When the reaction AlH3(NMe3) → AlH3* + NMe3 (AlH3(NMe3) = trihydrido(trimethylamine)aluminium) on amorphous Si3N4, surface groups: 4.3 NH2/nm² + 4.3 NH/nm² (A = 1.16 nm², P = 10 Pa) is calculated with transition-state theory on optB88-vdW//r2SCAN+rVV10 (remark: r2SCAN+rVV10 missed its lab check on sticking probabilities; its edge-sharing tetrahedra may be unusually reactive; one patch of a glass that a learned potential made; the saddle may be that of another motion; the slab has a lower form), the log10 of the net rate per site in s⁻¹ at 150 °C, ignoring competing reactions is 4.4, the log10 of the net rate per site in s⁻¹ at 250 °C, ignoring competing reactions is 4.4, the log10 of the net rate per site in s⁻¹ at 350 °C, ignoring competing reactions is 4.3 and the log10 of the net rate per site in s⁻¹ at 450 °C, ignoring competing reactions is 4.3.
When the reaction [CH3O3S]* + MoCl5 → Cl* + [CH3O3S]MoCl4 at a full inhibitor layer of methanesulfonic acid (bound by MeSO3H + OH* → CH3SO3* + H2O; 3.6 per nm²) on a-Al2O3 with an OH site density of 7.2 sites/nm² (A = 1.11 nm², P = 10 Pa) is calculated with transition-state theory on HSE06-D3(BJ)//r2SCAN+rVV10 (remark: not checked against measurements; from a constrained structure, not a true saddle; in the adsorbed product the ligand only bridges to the surface; one patch of a glass that a learned potential made; the slab has a lower form; the true top may be higher; with estimated vibrations), the log10 of the net rate per site in s⁻¹ at 250 °C, ignoring competing reactions is -4.8, the log10 of the net rate per site in s⁻¹ at 400 °C, ignoring competing reactions is -4.2 and the log10 of the net rate per site in s⁻¹ at 550 °C, ignoring competing reactions is -3.9.
We ran transition-state theory on r2SCAN+rVV10 on the reaction Ru(tmm)(CO)3 → Ru(CO)3* + tmm* (Ru(tmm)(CO)3 = tricarbonyl(trimethylenemethane)ruthenium) at a full inhibitor layer of pyridine (bound by pyridine → C5H4N* + H*; 3.8 per nm²), less one molecule per cell, on clean C54-TiSi2(001) (A = 1.57 nm², P = 10 Pa) (remark: not checked against measurements; an upper limit; from a constrained structure, not a true saddle; the final products' energy is unknown; the inhibitors move aside, over an unknown barrier; the slab has a lower form; the true top may be higher; with estimated vibrations) and found that its log10 of the net rate per site in s⁻¹ at 150 °C, ignoring competing reactions is -18.6, its log10 of the net rate per site in s⁻¹ at 250 °C, ignoring competing reactions is -15.5 and its log10 of the net rate per site in s⁻¹ at 350 °C, ignoring competing reactions is -13.3.
We ran transition-state theory on rev-vdW-DF2//r2SCAN+rVV10 on the reaction MoF6 → MoF5* + F* on Cu native-oxide surrogate, Cu2O(100) with 5.6 bridging OH per square nanometer (A = 1.43 nm², P = 10 Pa) (remark: this method missed its lab check on sticking probabilities; a spin crossing wasn't calculated; a structure isn't fully relaxed; an electron probably moves on adsorption; the adsorbed molecule is an ion; the product can fall back, so it assumes a further step that takes 1 s; with estimated vibrations) and found that its log10 of the net rate per site in s⁻¹ at 150 °C, ignoring competing reactions is -6.8, its log10 of the net rate per site in s⁻¹ at 250 °C, ignoring competing reactions is -6.6, its log10 of the net rate per site in s⁻¹ at 350 °C, ignoring competing reactions is -7.5 and its log10 of the net rate per site in s⁻¹ at 450 °C, ignoring competing reactions is -8.2.
We ran transition-state theory on ωB97M-V//r2SCAN+rVV10 on the reaction OH* + PhPO3H2 → C6H6O3P* + H2O (PhPO3H2 = phenylphosphonic acid) on amorphous SiO2 with 4.1 OH per nm² (1.45 nm² cell, gas at 10 Pa) (remark: r2SCAN+rVV10 missed its lab check on sticking probabilities; one patch of a glass that a learned potential made; the slab has a lower form) and found that its log10 of the net rate per site in s⁻¹ at 150 °C, ignoring competing reactions is 2.5, its log10 of the net rate per site in s⁻¹ at 250 °C, ignoring competing reactions is 3.8, its log10 of the net rate per site in s⁻¹ at 350 °C, ignoring competing reactions is 3.1 and its log10 of the net rate per site in s⁻¹ at 450 °C, ignoring competing reactions is 2.2.
We ran transition-state theory on r2SCAN+rVV10 on the reaction MoO2Cl2 → MoO2Cl* + Cl* at a full inhibitor layer of 2,2,6,6-tetramethyl-3,5-heptanedione (enol) (bound by Hthd → C11H19O2* + ½ H2; 1.3 per nm²) on Mo (110), bare (A = 1.54 nm², P = 10 Pa) (remark: not checked against measurements; an upper limit; with estimated vibrations) and found that its log10 of the net rate per site in s⁻¹ at 250 °C, ignoring competing reactions is 4.2, its log10 of the net rate per site in s⁻¹ at 400 °C, ignoring competing reactions is 4.2 and its log10 of the net rate per site in s⁻¹ at 550 °C, ignoring competing reactions is 4.1.
We ran transition-state theory on r2SCAN+rVV10 on the reaction [C6H5N]H* + Hf(OiPr)4 → [C6H5N]Hf(OiPr)3* + iPrOH (Hf(OiPr)4 = tetraisopropoxohafnium) at a full inhibitor layer of aniline (bound by aniline → C6H6N* + ½ H2; 2.0 per nm²) on W (110), bare (A = 1.48 nm², P = 10 Pa) (remark: not checked against measurements; with estimated vibrations) and found that its log10 of the net rate per site in s⁻¹ at 150 °C, ignoring competing reactions is 4.1, its log10 of the net rate per site in s⁻¹ at 250 °C, ignoring competing reactions is 4.1 and its log10 of the net rate per site in s⁻¹ at 350 °C, ignoring competing reactions is 4.0.
We ran transition-state theory on HSE06-D3(BJ)//r2SCAN+rVV10 on the reaction [C2H3O2]* + Ru(tmm)(CO)3 → [C2H3O2]Ru(tmm)(CO)2* + CO (Ru(tmm)(CO)3 = tricarbonyl(trimethylenemethane)ruthenium) at a full inhibitor layer of acetic acid (bound by AcOH + OH* → C2H3O2* + H2O; 4.1 per nm²), less one molecule per cell, on amorphous MoO3 with 4.1 OH per nm² (a model of molybdenum's native oxide) (1.46 nm² cell, gas at 10 Pa) (remark: not checked against measurements; a structure isn't fully relaxed; an unconfirmed saddle; one patch of a glass that a learned potential made; the reference layer relaxed to a lower form; with estimated vibrations) and found that its log10 of the net rate per site in s⁻¹ at 150 °C, ignoring competing reactions is -16.3, its log10 of the net rate per site in s⁻¹ at 250 °C, ignoring competing reactions is -13.3 and its log10 of the net rate per site in s⁻¹ at 350 °C, ignoring competing reactions is -11.2.